With r²SCAN+rVV10, we obtain for Zn4As2Se (R3m) a formation energy of -0.34 eV/atom. With r²SCAN+rVV10, we obtain for the (011̄3) surface plane of cadmium telluride (CdTe) (P3̄m1, #164) a surface energy of 0.21 J/m2. Calculations on Ca3DyAlTi3O12 (Pc) with B3LYP (remark: 4f levels left out) yield a calculated band gap of 4.55 eV. Calculations on Cr2ZrGeS6 (Fdd2) with r²SCAN+rVV10 yield a net magnetic moment of 0.60 μB/atom. With r²SCAN+rVV10, we obtain for copper nickel tungsten sulfide (Cu₆Ni₃W₄S₂₀) (C2, #5) a calculated band gap of 0.00 eV. Calculations on Mg3Sb4S9 (C2/m) with r²SCAN+rVV10 yield a density of 4.02 g/cm³, an energy above competing phases of 39 meV/atom and a cohesive energy of 3.57 eV/atom. With r²SCAN+rVV10, we obtain for indium niobium sulfide (In₃NbS₆) (P3m1, #156) a density of 4.69 g/cm³, an energy above competing phases of 25 meV/atom, a cohesive energy of 4.21 eV/atom and a states at Fermi level of 0.08 per eV per atom. With r2SCAN meta-GGA, we obtain for the (001) surface plane of Li₂YMn₂Zr₂N₆H (Cm, #8) (remark: may be polar) a surface energy of 1.03 J/m2.